Calculated properties

Zr3TiO8 (C222) | LDA+U | mixing enthalpy with respect to I41/amd TiO2 and I41/amd ZrO2 16.01 meV/atom
ZrTi3O8 (C222) | MACE-MPA-0 (machine-learned potential) | mixing enthalpy with respect to I41/amd TiO2 and I41/amd ZrO2 18.27 meV/atom